Q: What does rev-vdW-DF2 give for CH2CC on Co(0001)?
A: The minimum adsorbate–surface C–Co distance is 1.85 Å, the longest carbon-carbon bond length in the adsorbate is 1.42 Å and the intra-adsorbate C–H bond length is 1.09 Å.